## Ge dangling bond back-bonded to three Ge atoms near the GeO2/Ge(001) interface, 1.5 Å into the Ge from interface 2, total charge 0, reaction: Ge• + H2 → Ge-H + H
RPBE results
remark: one path at one site in one model; the released atom ends up bonded, not free; the reactants have a lower arrangement; not checked against measurements
initial-state energy on the reaction path, measured from the bare neutral dangling bond and isolated H2: 0.63 eV

## α-Al2O3 [R-3c], Os on Al's site, net spin 1 μB at charge -2 and 0 μB at charge -3
HISS results
remark: one charge is never the lowest (negative U); this method missed its lab check
triple acceptor level (-2/-3) above E_v: 8.00 eV
triple acceptor level (-2/-3) below E_c: 1.45 eV

## reaction MoO2I2* + H* → MoO2I* + HI* on the Mo(110) surface
r2SCAN+rVV10//rev-vdW-DF2 results
remark: this method puts whole depositions too far uphill; a bond is so stretched that an adsorbate may be little more than its pieces
reaction energy with each species adsorbed separately: 2.36 eV

## amorphous In-Ga-Zn-O (In:Ga:Zn = 2:1:2), O atom (bonded to 1 In, 1 Ga and 2 Zn at 1.84 to 2.33 Å), quenched sample no. 4, free of defects
LAK on r2SCAN geometries results
remark: such values missed their lab check; a learned potential made the glass
NQCC C_Q for ¹⁷O: -3.69 MHz

## two-atom system of uncharged Mn and Fe in free space, zero of energy at infinitely separated atoms, lowest electronic state obtained
scalar-relativistic LDA results
remark: not checked against measurements
pair interaction energy at an interatomic distance of 1.8 Å: -1.930 eV
pair interaction energy at an interatomic distance of 2 Å: -1.792 eV
pair interaction energy at an interatomic distance of 2.2 Å: -2.008 eV

## Cl/Si(100)-(2×1) with Cl-Si-Si-Cl dimers, etch step (*Si)2(*SiCl)Si• + CHF3(g) → (*Si)2(*SiCl)SiF + CHF2(g) (the dangling bond taking F from CHF3), simulation box with 1.18 nm² in-plane area
RPBE//r2SCAN+rVV10 results
remark: r2SCAN+rVV10 missed its lab check on barriers; semilocal DFT tends to lower or remove radicals' barriers
E_act (adsorbed reactants → TS): 0.92 eV
relative TS energy (separated reactants = 0): 1.03 eV
reverse activation energy relative to the adsorbed products: 1.16 eV
max(E_later − E_earlier) over all pairs of states on the reaction pathway, desorption included: 1.03 eV

## bare Si(100), with buckled dimers (p(2×2)) versus methylated amorphous SiO2 (a model of SiOCH), with 2.8 Si-CH3 and 1.4 OH per nm², initial uptake of Ge2H6 with no inhibitor, at 10 Pa precursor
transition-state theory on rev-vdW-DF2//r2SCAN+rVV10 (no better than guessing on published processes) results
remark: this method missed its lab check on sticking probabilities; first steps on ideal surfaces, not a film's selectivity; one patch of a glass that a learned potential made; the limits are for a further step that takes 1 s or no time; the slab may have a lower form; this approach missed its lab check on selectivity
lower limit of the log10 uptake rate ratio (bare Si/SiOCH) at 600 °C: 9.6
high end of the range of log10(rate of uptake on adsorbate-free Si / rate on SiOCH) at 600 °C: 11.9

## amorphous In-Ga-Zn-O (In:Ga:Zn = 1:2:1), O atom (bonded to 2 In, 1 Ga and 1 Zn; 2.74 Å from the defect) at an O vacancy holding two H (charge 0; as two H on metals; the missing O was bonded to 1 Ga and 3 Zn; nearest metals Zn at 1.7 Å, Zn at 1.9 Å, Zn at 1.9 Å, Ga at 2.4 Å and In at 3.5 Å)
DFT-r2SCAN results
remark: such values missed their lab check; a learned potential made the glass; includes a lasting rearrangement of the glass
NQCC C_Q for ¹⁷O: 1.46 MHz
η_Q: 0.65

## Σ11 (77-1)/(-5-57)[1-10] asymmetric tilt grain boundary in fcc Ir
r2SCAN + Landauer transport results
remark: this method missed its lab check; may not be converged
RA product: 0.556 fΩ m²
R̄ (incident from (77-1) grain): 53.2 %
R̄ (incident from (-5-57) grain): 51.2 %
Landauer–Büttiker conductance per unit area: 0.9378 ×10¹⁵ S/m²

## first transition state in the aqueous cleavage of the Si-O bond of Si(OH)3-OPO(OH)2 (a cluster model of phosphosilicate glass) by acid hydrolysis with H3O⁺, 3 further explicit waters, etchant at 1 mol/L, associative path; at this point: Si-O forms
B3LYP-D4/C-PCM results
distance between the central Si and the leaving O: 1.700 Å
imaginary frequency (absolute value): 101 cm⁻¹
Si-O distance (forming bond): 2.368 Å
∠(incoming group···central atom–leaving group): 178 degrees

## Al3Cu2 [P-3m1], r2SCAN-relaxed structure
LAK results
mean Fermi velocity v_F: 11.0 ×10⁵ m/s

## gas-phase reaction Ge(allyl)2 → Ge(allyl) + allyl
a collision-limit estimate on CCSD(T)//PBE0-D3(BJ) results
remark: not checked against measurements; the program warned about an electronic state
upper bound on log10(k∞/s⁻¹) at 200 °C: -3.6
upper bound on log10(k∞/s⁻¹) at 300 °C: 0.3
upper bound on log10(k∞/s⁻¹) at 400 °C: 3.1

## a-HfO2 with an OH site density of 6.7 sites/nm², reaction [C4H4N]* + Hf(NMe2)4 → NMe2* + [C4H4N]Hf(NMe2)3 (Hf(NMe2)4 = tetrakis(dimethylamido)hafnium) at a full inhibitor layer of pyrrole (bound by pyrrole + OH* → C4H4N* + H2O; 3.3 per nm²), 1.19 nm² of surface per supercell
ωB97M-V//r2SCAN+rVV10 results
remark: not checked against measurements; one patch of a glass that a learned potential made; other bonds change too
energy of the separated products relative to the separated reactants: 0.16 eV

## N on O's site in amorphous In-Zn oxide (In:Zn = 1:2), at an O site originally bonded to Zn at 1.96 Å, Zn at 2.03 Å, In at 2.06 Å, In at 2.46 Å
DFT-r2SCAN results
remark: a learned potential made the glass; not checked against measurements, and a related check on crystals missed; one site in one model
transition level (+1/-1) above E_v: 0.39 eV

## acetone adsorbed on Ru(0001), with a full layer of H in fcc hollows, 0.99 intact molecules per nm²
r2SCAN+rVV10 results
remark: not checked against measurements; at best metastable, as a reacted form is lower in r2SCAN+rVV10
ΔE_ads (negative means binding): -0.41 eV

## atomic N adsorbed on hydroxylated wurtzite ZnO(0001), with 5.6 bridging OH per nm², coverage 0.92 per nm²
r2SCAN+rVV10 in VASP results
remark: not checked against measurements; the slab has an unscreened polarization field; a bond of the surface opens
ΔE_ads (negative means binding): -1.83 eV
adsorption energy using one-half the total energy of free N2 as the zero: 2.95 eV